Calculated properties

crystal, space group, functional, result
RbIrS2 (rubidium iridium sulfide), R-3m, PET-MAD-S 1.6 (machine-learned potential), arithmetic mean of the Voigt and Reuss shear moduli 41.93 GPa; VRH Young's modulus 105.7 GPa; elastic constant C11 163.8 GPa; elastic constant C12 48.18 GPa; elastic constant C13 43.65 GPa; elastic constant C33 91.30 GPa
ordered Zr3In0.5Al0.5, Pm-3, r2SCAN, intrinsic resistivity at 300 K 68.5 μΩ·cm
Rh-Cu-Al compound RhCu2Al4, Cmmm, LDA, Debye temperature from elastic constants 536.1 K
Ba3Zn3AsP2H3, R3, MACE-MPA-0 (machine-learned potential), elastic constant C44 40.15 GPa; VRH Poisson's ratio 0.239; polycrystalline longitudinal sound velocity 4.287 km s⁻¹; transverse elastic wave velocity in the polycrystal 2.511 km s⁻¹; Debye temperature from elastic constants 303.9 K